Calculated properties

crystal; symmetry; case; method; remark; ω_max(Γ) [cm⁻¹]
BeKLiTe2; P3m1; -; r2SCAN; without LO-TO splitting; 469
BaMoO8SrW; I-4; -; PET-OMat-S (machine-learned potential); without LO-TO splitting; 872
AgMn2GaSe4; I-42m; on the lattice of AgCd2GaSe4; PBEsol; without LO-TO splitting; 212
SbSc2Te; R3m; -; PBEsol; without LO-TO splitting; 230
CuRh2Ti; P4/mmm; -; PBEsol; without LO-TO splitting; 244
B2CoPt; Amm2; cell parameters taken from CoNiB2; HSE06; without LO-TO splitting; 875
C2LiO2; C2/m; +2% (010) biaxial strain; PBEsol; without LO-TO splitting; 1819
Hg5S3Te2; I-4m2; -; MACE-MPA-0 (machine-learned potential); without LO-TO splitting; 221